Simulation summary

formula; space group; system; method; remark; result; experiment
orthorhombic Ti16CoC8As7; Amm2, #38; -; r2SCAN meta-GGA; the magnetic order is undecided; "largest site-resolved magnetic moment 1.38 Bohr magnetons; magnetization 0.03 T; absolute value of the spin polarization at EF 9 %"; -
monoclinic aluminum selenide (Al2Se3); Cc, #9; -; HSE06 hybrid DFT; -; calculated energy band gap 2.91 eV; band gap = 3.1 eV (α, monoclinic)
monoclinic BiAsTe3; P21/m, #11; neutral Te vacancy defect (VTe), Te-rich; r²SCAN+rVV10; -; E_form 1.18 eV; -
rhombohedral Zn4TeSe3; R3m, #160; Br on the Se site (BrSe); a hydrogen-like model (on r²SCAN+rVV10's band mass); a hydrogen-like estimate; "donor level below the CBM (HSE06) 0.02 eV; deepest defect level from the nearest band edge (HSE06) 0.02 eV"; -
monoclinic manganese iron germanide (Mn4FeGe); C2/m, #12; -; r2SCAN meta-GGA; -; "largest site-resolved magnetic moment 3.45 Bohr magnetons; magnetization 0.00 T; absolute value of the spin polarization at EF 0.00 %; magnetic energy difference ΔE = E_other − EFM (lowest-energy other order) -149 meV per magnetic atom"; -
Hg2ZnSe3; Cc; -; r²SCAN+rVV10, harmonic; -; "frequency of the lowest-lying optic mode at the Brillouin-zone centre (r²SCAN, imaginary taken as negative) 19 cm-1; r2SCAN frequency of the highest-lying Γ phonon before the LO-TO correction 213 cm-1; lowest wavenumber of the cell-doubling phonons calculated with r2SCAN (negative if imaginary) 16 cm-1; r²SCAN minimum phonon frequency (negative if imaginary, otherwise set to 0) 0 cm-1; highest r2SCAN phonon frequency 217 cm-1; avg. phonon freq. (DFT, r2SCAN) 119 cm-1"; -
Mo2IrB2; Pnnm; -; DFT (PBEsol); -; magnetization M 0.00 μB per atom; -
tetragonal Zr-Nb-Al compound ZrNbAl6; P4/mmm, #123; -; r2SCAN meta-GGA; -; calculated energy band gap 0.00 eV; -
triclinic zirconium nitride (Zr15N16); P-1, #2; Zn interstitial (Zn_i); r2SCAN meta-GGA; with the framework broken; binding energy of a single interstitial Zn atom -0.63 eV; -
rhombohedral Sr3GeN3; R-3, #148; -; r²SCAN+rVV10; -; ΔHf -0.86 eV per atom; -
TmAgSn; P63mc; (20-23) surface; r²SCAN+rVV10; -; surface formation energy 1.47 J/m²; -
orthorhombic hafnium cobalt silicide (Hf3Co2Si3); Cmcm, #63; (010) surface; r2SCAN meta-GGA; -; surface formation energy 2.00 J/m²; -
BaAgTeF; P4/nmm; -; derived from a search for surface states (r²SCAN+rVV10); -; fraction of the bulk semilocal band gap retained at the surface 85 %; -
cubic magnesium sulfide (MgS); F-43m, #216; neutral S vacancy defect (VS); r2SCAN meta-GGA; -; change in total supercell magnetisation on introducing a vacancy 0.00 Bohr magnetons; -
Ag2CdZn3Ga2S8; P1; -; r²SCANh; without LO-TO splitting; maximum zone-center phonon frequency (no LO-TO splitting) 367 cm-1; -
cubic Cd12Zn3GeS16; I-43m, #217; -; r²SCANh; -; ΔHf -0.80 eV per atom; -